Calculated properties

Calculations on Cu2Al3 (space group Fmmm) with r2SCAN+rVV10 yield a DOS within ~0.4 eV of E$_F$ of 0.323 states/eV per atom.
Calculations on the Ti$_\text{V}$ defect in VHfS$_4$ (space group P$\bar{3}$m1) (on 1 of 6 sublattice sites) with rVV10 (remark: doubtful: the cell isn't fully relaxed) yield a DOS within ~0.4 eV of E$_F$ of 0.389 states/eV per atom, a DOS spin polarization near E$_F$ of 79.46 %, a total spin moment m$_s$ of the cell of 5.08 μB and a largest local spin magnetic moment μ$_{spin}$ of 1.150 μB.
With HISS, we obtain for AuZr$_3$C (space group Cmcm) a DOS within ~0.4 eV of E$_F$ of 0.420 states/eV per atom.
Calculations on the Vac$_\text{Al}^{0}$ defect (site 1 of 2) in Al$_4$InY$_5$ (space group P4/mmm) (40-atom supercell) with MS0 yield a DOS within ~0.4 eV of E$_F$ of 0.436 states/eV per atom.